Computed values

Crystal & Space group & System & Theory & Remark & Result \\
\hline
isolated system of one neutral boron atom and one neutral fluorine atom & - & lowest electronic state found, the interaction energy over the bare nuclei's repulsion & scalar-relativistic r²SCAN & not checked against measurements & screening function Φ(R = 0.25 Å) 0.271; screening function Φ(R = 0.3 Å) 0.223; screening function Φ(R = 0.35 Å) 0.188; screening function Φ(R = 0.4 Å) 0.161; screening function Φ(R = 0.45 Å) 0.134; screening function Φ(R = 0.5 Å) 0.107 \\
gas-phase dissociative electron attachment e⁻ + V(NEtMe)4 → V(NEtMe)3⁻ + NEtMe & - & - & r²SCAN-D4//ωB97X-D3(BJ) & not checked against measurements & thermodynamic energy threshold E_thr at 0 K 2.47 eV \\
GaF₃(01-12) (5-fold-coordinated site) & - & reaction Ga(NMe2)2* + F* → Ga vacancy + GaF(NMe2)2(g) at a top Ga atom (originally bonded to 5 F), 2.01 nm² cell & RPBE//r²SCAN+rVV10 & not checked against measurements; a state may be metastable & etch product desorption energy 1.66 eV \\
gas-phase reaction Al(CH3CH(CH2)CH3)2(dmap) → AlH(CH3CH(CH2)CH3)(dmap) + CH3C(CH2)CH3 & - & dmap: 1-dimethylamino-2-propoxide & PBE0-D3(BJ) & - & imaginary frequency of the transition state (magnitude) 624 cm-1; transition-state C–H bond length for the bond being broken 1.599 Å; transition-state Al–C bond length for the bond being broken 2.158 Å; forming Al-H bond distance at the TS 1.70 Å \\
H-terminated Si(111) (apart from the reaction site) & - & band of the umbrella of GeH3 bonded to Si (one mode per cell) at the reacting site after the step GeH4(g) → GeH3* + H* (at two neighbouring top atoms (bare Si and bare Si)), 1.2 nm² cell & r²SCAN+rVV10 & the product may have lower forms & wave number (harmonic) 776 cm-1; harmonic frequency ω of the deuterated analog (D for H) 557 cm-1 \\
amorphous In-Ga-Zn oxide (In:Ga:Zn = 1:1:2) & - & O atom (bonded to 2 Ga and 1 Zn; 2.63 Å from the defect) at interstitial H (charge +1; as a hydroxyl; nearest metals Zn at 2.3 Å, In at 2.6 Å, In at 2.8 Å, Ga at 2.8 Å and Zn at 3.3 Å) & LAK on r²SCAN geometries & such values missed their lab check; a learned potential made the glass & ¹⁷O QCC (C_Q) 4.45 MHz \\
TiN & Fm-3m & free-standing 0.64 nm thick (100) film, 3 atomic layers, with 5.6 N atoms/nm² adsorbed in an ordered layer on the top face & PBEsol on rescaled r²SCAN geometries & not checked against measurements & surface binding energy per adsorbed N atom with respect to ½ N₂ (negative if favourable, not ZPE-corrected) 1.15 eV \\
Rh & Fm-3m, #225 & antimony on a rhodium site at a coherent twin boundary (CTB) on (111) & RPBE on r²SCAN geometries & not checked against measurements & ΔE_seg (site adjacent to the fault plane, nearest position, negative = segregation favored) -0.035 eV; segregation energy at the lowest-energy site near the fault (negative = bound) -0.044 eV \\
one Br-for-Sc substitution 2.6 Å deep in ScSi(010) with Sc termination & - & axes c < a < b, Br relaxes off the site & BEEF-vdW on rescaled rev-vdW-DF2 geometries & the same calculation in rev-vdW-DF2 missed its lab check on pure metals; run without spin, though it may be magnetic & reaction energy for substituting Br for Sc, consuming HBr(g) and yielding ½ H₂(g) and Sc(s) 3.90 eV \\
product complex of the gas-phase reaction Ru(cyclo[CHCHCHCHN])(EtCp) + SiH(NH2)3 → RuH(cyclo[CHCHCHCHN]) + Si(NH2)3(cyclo[C(CH2CH3)CHCHCHCH]) & - & singlet; second reactant: a molecular model of a hydride on nitride; surface modeled: silicon nitride & ωB97M-V//ωB97X-D3(BJ) & not checked against measurements & enthalpy change from the free reactants at 298 K 94.2 kJ/mol \\
a-InGaZnO₄ at a low density of 5.24 g/cm³ & - & In atom (neighbours O at 2.04, 2.04, 2.05 and 2.10 Å; nearest metal Ga at 3.04 Å), defect-free, quenched sample 8 & LAK ΔSCF on r²SCAN geometries & not checked against measurements; a learned potential made the glass & In 3d core-level shift (CLS) from the mean In binding energy in the pristine film 0.00 eV \\
the gas-phase dissociative electron attachment e⁻ + AlH2 → AlH + H⁻ & - & - & r²SCAN-D4//ωB97X-D3(BJ) & not checked against measurements & thermodynamic energy threshold E_thr at 0 K 1.63 eV \\